We ran DFT (r2SCAN) on a neutral Sr vacancy in Ba2SrZn2Ga2 [R-3m] (28-atom cell) and found that its D(E) averaged from about 0.4 eV below to about 0.4 eV above E<sub>F</sub> is 0.808 states/eV per atom.

We ran vdW-DF2 on a neutral O vacancy (3-fold site) in La2ScPdO6 [C2/m] (30-atom cell) (remark: doubtful: the average over energy may be far from the value at the Fermi level itself, and can even change the other way) and found that its D(E) averaged from about 0.4 eV below to about 0.4 eV above E<sub>F</sub> is 0.179 states/eV per atom.

We ran DFT (r2SCAN) on orthorhombic CHf<sub>2</sub>NZr<sub>2</sub> [Cmmm] and found that its D(E) averaged from about 0.4 eV below to about 0.4 eV above E<sub>F</sub> is 0.483 states/eV per atom.

When N substituting for O (3-fold site) in Sr2ScZrO6 [C2/m] (1 in 18) is calculated with DFT (r2SCAN), the D(E) averaged from about 0.4 eV below to about 0.4 eV above E<sub>F</sub> is 0.653 states/eV per atom.

When the point defect Hf<sub>Ti</sub> (site 1 of 3) in monoclinic Li<sub>3</sub>O<sub>8</sub>Ti<sub>4</sub> [C2/m] (12.5% Hf doping) is calculated with DFT (LDA), the D(E) averaged from about 0.4 eV below to about 0.4 eV above E<sub>F</sub> is 0.243 states/eV per atom.

We ran hybrid DFT (HSE06) on Sc2Pd5Al [Pbam] and found that its D(E) averaged from about 0.4 eV below to about 0.4 eV above E<sub>F</sub> is 0.420 states/eV per atom.

When the point defect Pb<sub>Ca</sub> in tetragonal CaSe<sub>2</sub>Y [P4/mmm] (site fraction 1/8) is calculated with r2SCAN+SOC, the D(E) averaged from about 0.4 eV below to about 0.4 eV above E<sub>F</sub> is 0.337 states/eV per atom.

We ran DFT (LDA) on tetragonal Ag<sub>2</sub>AsBaBi [P4/nmm] and found that its D(E) averaged from about 0.4 eV below to about 0.4 eV above E<sub>F</sub> is 0.278 states/eV per atom.